1. tetragonal Pb1 Pd1 Ru1 Zn1 in P4mm, (110) face, 6.8 Å film: DFT (PBEsol) work function 4.45 eV